Calculated properties

Formula & Space group & System & Theory & Remark & Result & expt. \\
\hline
Ca2Cd2SbAsI2 & Fmm2 & +2.4% shear strain between [001] and [100] & SevenNet-0 (machine-learned potential) & - & energy relative to the unstrained cell -1.733 meV/atom; shear stress -0.034 GPa & - \\
rhombohedral CsPt$_{2}$Te$_{3}$ & R$\bar{3}$m, rhombohedral & - & r2SCAN & - & density 7.398 g/cm³; mean distance to the nearest neighbour 2.797 Å; lattice constant a 7.996 Å; lattice constant c 22.04 Å; mean distance from the Te site to its 3 nearest neighbours 2.653 Å & - \\
rutile GeO2 & P42/mnm & +2.4% biaxial strain in the (001) plane & PBE & without LO-TO splitting & highest zone-center phonon 749 cm-1 & unstrained GeO2 (rutile, P42/mnm): highest zone-centre phonon = 870 cm⁻¹ (single crystal, B2g, Raman) \\
hexagonal TiSiC$_{2}$ & P6$_{3}$mc, hexagonal & - & PBE & - & electron effective mass 0.37 m_e & - \\